{"formula": "tetragonal ZrWO5", "sg": "I4mm", "case": "at 4.5 GPa", "xc": "PBEsol", "calculated lowest direct band-gap energy E_dir [eV]": 1.461}
{"formula": "trigonal ordered ZnS0.5Te0.5", "sg": "P3m1", "xc": "PBE+D3(BJ)", "lowest zone-center optical phonon frequency (negative if imaginary) [cm-1]": 45.67}
{"formula": "tetragonal Pb4As2O", "sg": "I4/mmm", "xc": "LDA", "average volume per atom [A^3/atom]": 25.2}
{"formula": "RuAl2", "sg": "I4/mmm", "xc": "PBEsol", "average volume per atom [A^3/atom]": 13.7}
{"formula": "monoclinic ordered InGa0.5Al0.5O3", "sg": "Cm", "case": "-3% uniaxial strain along [010]", "xc": "LDA", "conduction-band effective mass [m0]": 0.22}
{"formula": "cubic AgAl5Se8", "sg": "F-43m", "case": "-4.5% biaxial strain in the (001) plane", "xc": "PBE+D3", "calculated lowest direct band-gap energy E_dir [eV]": 1.067}
{"formula": "YSnSbS4", "case": "sheet", "xc": "r2SCAN", "hole conductivity effective mass (directional harmonic mean) [m0]": 0.367}
{"formula": "trigonal In2Ga3YN6", "sg": "P3m1", "case": "+1.5% biaxial strain in the (0001) plane, other dimensions held", "xc": "HSE06@PBE", "calculated band gap Eg [eV]": 1.48}